DFT results

Calculations on 2H-MoS2 (P63/mmc) with P on 6.25% of the S sites (2.3×10²¹ cm⁻³) (bulk layered crystal, periodic array of neutral dopants, at the undoped r2SCAN+rVV10 lattice, no spin-orbit coupling) with LAK on r2SCAN+rVV10 geometries (remark: not checked against measurements) yield a Fermi level below the valence band edge (undoped host with as many holes in jellium) of 0.716 eV.
Calculations on SiGe (F-43m) with Ga on 3.12% of the Ge sites (7.3×10²⁰ cm⁻³) (ordered alloy, periodic array of neutral dopants, at the undoped r2SCAN lattice, no spin-orbit coupling) with r²SCAN (remark: not checked against measurements) yield a Fermi level below the valence band edge (undoped host with as many holes in jellium) of 0.295 eV.
Calculations on In-substituted Si3Ge (P-4m2, 0.694% of Si atoms replaced, dopant density 2.5×10²⁰ cm⁻³) (ordered alloy, periodic array of neutral dopants, site beside 2 Si and 2 Ge, at the undoped r2SCAN lattice, site symmetry mm2, no spin-orbit coupling) with r²SCAN (remark: not checked against measurements; another form is close in energy, and other methods may prefer it; the Fermi level is uncertain) yield a Fermi level below the valence band edge of 0.165 eV and a Fermi level below the conduction band edge of 0.639 eV.
With r²SCAN, we obtain for SiGe (F-43m) at a substitutional Tl doping level of 7.3×10²⁰ cm⁻³ (Si-site dopant fraction x = 3.12%) (ordered alloy phase, periodic dopants in the neutral charge state, undoped r2SCAN lattice vectors, spin-orbit effects omitted) (remark: not checked against measurements) a Fermi level below the valence band edge (undoped host with as many holes in jellium) of 0.295 eV.
With TASK on r2SCAN geometries, we obtain for crystalline silicon (Fd-3m) doped to 1.5×10²¹ cm⁻³ with substitutional gallium (3.12 atomic percent) (neutral dopants in a periodic supercell, undoped r2SCAN lattice parameters, without SOC) (remark: not checked against measurements) a Fermi level below the valence band edge (undoped host with as many holes in rigid bands) of 0.445 eV and a density of states at the Fermi level (undoped host with as many holes in rigid bands) of 5.7e+21 per eV per cm³.
Calculations on SiGe (F-43m) at a substitutional Ga doping level of 8.7×10²⁰ cm⁻³ (Ge-site dopant fraction x = 3.7%) (ordered alloy phase, periodic dopants in the neutral charge state, undoped r2SCAN lattice vectors, spin-orbit effects omitted) with TASK on r2SCAN geometries (remark: not checked against measurements) yield a Fermi level below the valence band edge (undoped host with as many holes in rigid bands) of 0.364 eV and a density of states at the Fermi level (undoped host with as many holes in rigid bands) of 3.9e+21 per eV per cm³.
Calculations on SiGe (F-43m) at a substitutional Al doping level of 8.7×10²⁰ cm⁻³ (Si-site dopant fraction x = 3.7%) (ordered alloy phase, periodic dopants in the neutral charge state, undoped r2SCAN lattice vectors, spin-orbit effects omitted) with TASK on r2SCAN geometries (remark: not checked against measurements) yield a Fermi level below the valence band edge of 0.351 eV and a Fermi level below the conduction band edge of 1.388 eV.
With r²SCAN, we obtain for Be-doped GaN (P63mc, 2.08% of Ga sites substituted, 9.2×10²⁰ cm⁻³) (neutral dopants in a periodic supercell, undoped r2SCAN lattice parameters, without SOC) (remark: not checked against measurements) a Fermi level below the valence band edge of 0.127 eV and a Fermi level below the conduction band edge of 2.460 eV.
With HSE06 on r2SCAN geometries, we obtain for zinc-blende SiC (3C, F-43m) with 3.7% B substitution on the Si sublattice (1.8×10²¹ dopants/cm³) (neutral dopants in a periodic supercell, undoped r2SCAN lattice parameters, without SOC) (remark: not checked against measurements) a Fermi level below the valence band edge (undoped host with as many holes in rigid bands) of 0.185 eV and a density of states at the Fermi level (undoped host with as many holes in rigid bands) of 1.3e+22 per eV per cm³.
Calculations on 2H-MoS2 (space group P63/mmc) with P replacing 2.08% of the S atoms (7.7×10²⁰ cm⁻³) (bulk layered host at its undoped r2SCAN+rVV10 lattice constants, regularly spaced neutral dopants, without spin-orbit effects) with TASK on r2SCAN+rVV10 geometries (remark: not checked against measurements) yield a Fermi level below the valence band edge of 0.368 eV and a Fermi level below the conduction band edge of 1.505 eV.
Calculations on zinc-blende SiC (3C, F-43m) with 3.7% Al substitution on the Si sublattice (1.8×10²¹ dopants/cm³) (neutral dopants in a periodic supercell, undoped r2SCAN lattice parameters, without SOC) with TASK on r2SCAN geometries (remark: not checked against measurements) yield a Fermi level below the valence band edge (undoped host with as many holes in rigid bands) of 0.187 eV and a density of states at the Fermi level (undoped host with as many holes in rigid bands) of 1.3e+22 per eV per cm³.
Calculations on In-doped Si (Fd-3m, 7.7×10²⁰ cm⁻³, 1.56 at.% substitutional In) (neutral dopants in a periodic supercell, undoped r2SCAN lattice parameters, without SOC) with LAK on r2SCAN geometries (remark: not checked against measurements) yield a Fermi level below the valence band edge of 0.219 eV and a Fermi level below the conduction band edge of 1.186 eV.
With TASK on r2SCAN geometries, we obtain for In-substituted Si3Ge (P-4m2, 2.08% of Ge atoms replaced, dopant density 2.5×10²⁰ cm⁻³) (ordered alloy phase, periodic dopants in the neutral charge state, undoped r2SCAN lattice vectors, spin-orbit effects omitted) (remark: not checked against measurements) a Fermi level below the valence band edge (undoped host with as many holes in jellium) of 0.164 eV.
With TASK on r2SCAN geometries, we obtain for Si3Ge (P-4m2) with In on 1.56% of the Ge sites (1.9×10²⁰ cm⁻³) (ordered alloy, periodic array of neutral dopants, at the undoped r2SCAN lattice, no spin-orbit coupling) (remark: not checked against measurements) a Fermi level below the valence band edge (undoped host with as many holes in rigid bands) of 0.138 eV and a density of states at the Fermi level (undoped host with as many holes in rigid bands) of 2.3e+21 per eV per cm³.
With LAK on r2SCAN geometries, we obtain for GaAs (F-43m) at a substitutional C doping level of 6.9×10²⁰ cm⁻³ (As-site dopant fraction x = 3.12%) (neutral dopants in a periodic supercell, undoped r2SCAN lattice parameters, without SOC) (remark: not checked against measurements) a Fermi level below the valence band edge (undoped host with as many holes in rigid bands) of 0.222 eV and a density of states at the Fermi level (undoped host with as many holes in rigid bands) of 4.9e+21 per eV per cm³.
Calculations on InP (F-43m) with Si on 3.12% of the P sites (6.1×10²⁰ cm⁻³) (periodic array of neutral dopants, at the undoped r2SCAN+rVV10 lattice, no spin-orbit coupling) with TASK on r2SCAN geometries (remark: not checked against measurements) yield a Fermi level below the valence band edge (undoped host with as many holes in jellium) of 0.182 eV.
With r²SCAN, we obtain for 3C-SiC (F-43m) with Ga on 6.25% of the Si sites (3.0×10²¹ cm⁻³) (periodic array of neutral dopants, at the undoped r2SCAN lattice, no spin-orbit coupling) (remark: not checked against measurements) a Fermi level below the valence band edge (undoped host with as many holes in rigid bands) of 0.263 eV and a density of states at the Fermi level (undoped host with as many holes in rigid bands) of 1.6e+22 per eV per cm³.
With HSE06 on r2SCAN geometries, we obtain for 3C-SiC (F-43m) with Ga on 3.7% of the Si sites (1.8×10²¹ cm⁻³) (periodic array of neutral dopants, at the undoped r2SCAN lattice, no spin-orbit coupling) (remark: not checked against measurements; the Fermi level is uncertain) a Fermi level below the valence band edge of 0.225 eV and a Fermi level below the conduction band edge of 2.297 eV.
Calculations on hexagonal SiC (4H, P6₃mc) with 1.0×10²¹ In atoms/cm³ occupying 2.08% of the Si positions (periodically repeated neutral dopants, h site coordinated by 4 C, r2SCAN lattice constants of the pristine host, site symmetry 3m, no SOC) with TASK on r2SCAN geometries (remark: not checked against measurements; another form is close in energy, and other methods may prefer it) yield a Fermi level below the valence band edge of 0.119 eV and a Fermi level below the conduction band edge of 3.033 eV.
Calculations on 2H-MoSe2 (space group P63/mmc) with Ta replacing 2% of the Mo atoms (3.2×10²⁰ cm⁻³) (bulk layered host at its undoped r2SCAN+rVV10 lattice constants, regularly spaced neutral dopants, without spin-orbit effects) with TASK on r2SCAN+rVV10 geometries (remark: not checked against measurements) yield a Fermi level below the valence band edge (undoped host with as many holes in rigid bands) of 0.190 eV and a density of states at the Fermi level (undoped host with as many holes in rigid bands) of 2.6e+21 per eV per cm³.
Calculations on B-substituted Si3Ge (P-4m2, 0.694% of Si atoms replaced, dopant density 2.5×10²⁰ cm⁻³) (ordered alloy, periodic array of neutral dopants, site beside 4 Si, at the undoped r2SCAN lattice, site symmetry -42m, no spin-orbit coupling) with LAK on r2SCAN geometries (remark: not checked against measurements; another form is close in energy, and other methods may prefer it) yield a Fermi level below the valence band edge (undoped host with as many holes in jellium) of 0.143 eV.
With HSE06 on r2SCAN geometries, we obtain for Tl-substituted SiGe (F-43m, Ge-site dopant fraction 6.25%, dopant concentration 1.5×10²¹ cm⁻³) (atomically ordered alloy, neutral dopants on a regular lattice, r2SCAN cell of the dopant-free crystal, SOC off) (remark: not checked against measurements) a Fermi level below the valence band edge (undoped host with as many holes in jellium) of 0.450 eV.
Calculations on SiGe (F-43m) at a substitutional Al doping level of 3.7×10²⁰ cm⁻³ (Ge-site dopant fraction x = 1.56%) (ordered alloy phase, periodic dopants in the neutral charge state, undoped r2SCAN lattice vectors, spin-orbit effects omitted) with LAK on r2SCAN geometries (remark: not checked against measurements) yield a Fermi level below the valence band edge of 0.181 eV and a Fermi level below the conduction band edge of 1.255 eV.
With r²SCAN, we obtain for crystalline silicon (Fd-3m) doped to 1.5×10²¹ cm⁻³ with substitutional boron (3.12 atomic percent) (neutral dopants in a periodic supercell, undoped r2SCAN lattice parameters, without SOC) (remark: not checked against measurements) a Fermi level below the valence band edge (undoped host with as many holes in jellium) of 0.394 eV.